Q: What does HSE06 give for a (100) slab of rock-salt zinc oxide [Fm3̄m] (top layer ZnO, then ZnO, from the bulk band edges)?
A: The electron affinity is 3.28 eV.
Measurements on ZnO (wurtzite, P63mc) find an electron affinity of 4.35 eV.

Task: estimate the r²SCAN result for the (110) surface of CaC2 [I4/mmm] (ending in CaC2 over CaC2).
Answer: tensile surface stress averaged over directions 1.0 N/m